Computed values

We ran MACE-MPA-0+D3(BJ) (machine-learned potential) on trigonal ordered In0.75Ga0.25Se (space group P3m1, #156) (under biaxial strain of +1% in the (10-10) plane) and found that its cell volume per atom is 29 Å³ per atom.
We ran GGA-PBE on orthorhombic FeAsCl (space group Pmn21, #31) (remark: without LO-TO splitting) and found that its highest Γ-point phonon frequency is 366 cm-1.
When orthorhombic GaAlNAs (space group Pmm2, #25) (+1.8% [001]/[100] shear strain) is calculated with GGA-PBE, the electronic density of states near the Fermi level (within about 0.2 eV) is 0.163 states/eV per atom, the average Fermi velocity is 4.740 10⁵ m/s, the ΔE vs. the undeformed cell is 1.171 meV per atom and the shearing stress is 1.265 GPa.
We ran GGA-PBEsol on cubic NaAgO (space group F-43m, #216) and found that its density is 5.600 g cm⁻³, its mean NN distance is 2.418 Å, its unit-cell edge length a is 5.585 Å and its shortest Ag nearest-neighbor distance is 2.418 Å.
We ran GGA-PBE on trigonal Li2HfF6 (space group P-31m, #162) and found that its static dielectric constant is 10.
When hexagonal Sc2GaAlO6 (space group P-6m2, #187) is calculated with PET-OMAD-S (machine-learned potential), the cell volume per atom is 11 Å³ per atom.
We ran HSEsol on monoclinic Ta3VO10 (space group Pm, #6) and found that its calculated electronic band gap is 2.3 eV.
We ran SevenNet-0 (machine-learned potential) on orthorhombic RuMnPtNi (space group Pmmm, #47) and found that its cell volume per atom is 13 Å³ per atom.